According to r2SCAN+SOC, a W-on-Zr substitution (W_Zr) in SnPt6Zr [P4/mmm] (substitution level 1/4) has an energy of substitution of 4.1 eV.
At the DFT-HSE06 level, a Se-on-Cl substitution (Se_Cl) in NbRbCl6 [R-3m] (substitution level 1/24) (remark: doubtful: it includes the strain energy of another functional's geometry) shows an energy of substitution of 2.4 eV.
At the DFT-PBEsol level, a Gd-on-La substitution (Gd_La) (18-fold site) in Co4LaB [P6/mmm] (substitution level 1/6) shows an energy of substitution of -0.6 eV.
According to DFT-PBEsol, a Nb-on-Ti substitution (Nb_Ti) (next to 6 Ge) in Ti3SiGe2 [P6_3/mmc] (substitution level 1/18) has an energy of substitution of 0.6 eV.
According to DFT-HSE06, a Pt-on-Si substitution (Pt_Si) in thortveitite-type Y2Si2O7 (substitution level 1/6) has an energy of substitution of 10.7 eV.
At the r2SCAN+rVV10 level, a W-on-Te substitution (W_Te) in paratellurite (TeO2) (substitution level 1/8) (remark: doubtful: it includes the strain energy of another functional's geometry) shows an energy of substitution of -0.9 eV.
At the SCAN level, a vanadium-on-Se substitution in Li4SeO5 [C2/c] (substitution level 1/4) (remark: doubtful: it includes the strain energy of another functional's geometry) shows an energy of substitution of -4.6 eV.
At the DFT (LDA) level, an I-on-Te substitution (I_Te) (6-fold site) in Sb8Te3 [C2/m] (substitution level 1/9) (remark: doubtful: it includes the strain energy of another functional's geometry) shows an energy of substitution of -0.5 eV.
At the r2SCAN+rVV10 level, a Mn-on-Cu substitution (Mn_Cu) (5-fold site) in Cu3AgSr2P4 [C222] (substitution level 1/9) shows an energy of substitution of -0.3 eV.
At the optB88-vdW level, a Sn-on-Se substitution (Sn_Se) (site 1 of 2) in ε-InSe (substitution level 1/16) (remark: doubtful: it includes the strain energy of another functional's geometry) shows an energy of substitution of 2.5 eV.
According to DFT-r2SCAN, Ag substituting for Hg in Mg2HgSe3 [Cc] (1 in 6) has an energy of substitution of 1.2 eV.
According to DFT-HSE06, a Ge-on-Ga substitution (Ge_Ga) (6-fold site) in Ga9Cu2Y3 [C2/m] (substitution level 1/18) (remark: doubtful: it includes the strain energy of another functional's geometry) has an energy of substitution of 0.4 eV.
According to DFT-r2SCAN, Sr substituting for K (site 1 of 2) in K2TlAsCl6 [R3] (1 in 6) has an energy of substitution of -0.7 eV.
According to DFT-PBEsol, Si substituting for As (site 1 of 2) in Al3PAs2 [P63mc] (1 in 16) (remark: doubtful) has an energy of substitution of 2.0 eV.
At the LAK level, a Sb-on-Bi substitution (Sb_Bi) in BiYO3 [R3c] (substitution level 1/6) (remark: doubtful: it includes the strain energy of another functional's geometry) shows an energy of substitution of -0.3 eV.
At the r2SCAN+D3(BJ)-ATM level, As substituting for O in HfGeO4 [I41/a] (1 in 16) (remark: doubtful: it includes the strain energy of another functional's geometry) shows an energy of substitution of 8.4 eV.
At the MACE-MPA-0 (machine-learned potential) level, an In-on-Ge substitution (In_Ge) in AlTa6Ge [Pm-3] (substitution level 1/4) shows an energy of substitution of 1.5 eV.
According to MACE-MPA-0 (machine-learned potential), Bi substituting for Se (site 2 of 5) in Pt5SSe5Te4 [P3m1] (1 in 15) (remark: doubtful: it includes the strain energy of another functional's geometry) has an energy of substitution of 0.1 eV.
At the WC level, a Ca-on-Y substitution (Ca_Y) in WY2O6 [P4_2/mnm] (substitution level 1/8) (remark: doubtful: it includes the strain energy of another functional's geometry) shows an energy of substitution of 3.4 eV.
According to DFT (LDA), a La-on-Sc substitution (La_Sc) in Sc2C [P-3m1] (substitution level 1/18) (remark: doubtful: it includes the strain energy of another functional's geometry) has an energy of substitution of 0.9 eV.
At the r2SCAN+rVV10 level, a Cr-on-Ru substitution (Cr_Ru) in Ru2ZrBa3O9 [P6_3/mmc] (substitution level 1/4) shows an energy of substitution of -3.9 eV.
At the DFT-r2SCAN level, In substituting for Sb (next to 1 Au, 2 Pd and 1 Sb) in Pd3AuSb8 [R-3] (1 in 16) shows an energy of substitution of 0.1 eV.
According to DFT-HSE06, As substituting for Si (site 4 of 5) in Si5C7 [Pmm2] (1 in 20) (remark: doubtful: it includes the strain energy of another functional's geometry) has an energy of substitution of 3.3 eV.
At the DFT-HSE06 level, an I-on-Se substitution (I_Se) (site 3 of 5) in Sn4Pb2SSe5 [P1] (substitution level 1/10) shows an energy of substitution of 0.8 eV.
At the PET-OMat-S (machine-learned potential) level, Cl substituting for S in FeSeS [P21/c] (1 in 8) shows an energy of substitution of 0.7 eV.
At the DFT-HSE06 level, a Na-on-Cd substitution (Na_Cd) in CdAs2 [I4_122] (substitution level 1/8) (remark: doubtful: it includes the strain energy of another functional's geometry) shows an energy of substitution of 0.4 eV.
According to DFT-r2SCAN, Sb substituting for Hg in BeHgS2 [R3m] (1 in 13) (remark: doubtful) has an energy of substitution of 1.2 eV.
At the DFT-PBEsol level, an In-on-Pb substitution (In_Pb) (site 3 of 3) in CdPb5S6 [C2/m] (substitution level 1/15) (remark: doubtful) shows an energy of substitution of 0.4 eV.
According to r2SCAN+rVV10, a Li-on-Ni substitution (Li_Ni) in CrB-type NiB (substitution level 1/12) has an energy of substitution of 0.8 eV.
According to PET-MAD-S 1.6 (machine-learned potential), a Zr-on-Lu substitution (Zr_Lu) in LuPo [Fm-3m] (substitution level 1/16) has an energy of substitution of 1.0 eV.
According to DFT-PBEsol, Mg substituting for Si in BaSi2 [P4332] (1 in 16) has an energy of substitution of 0.6 eV.
According to DFT-r2SCAN, a Zr-on-Ta substitution (Zr_Ta) in AlTa3 [Pm-3n] (substitution level 1/24) has an energy of substitution of 0.2 eV.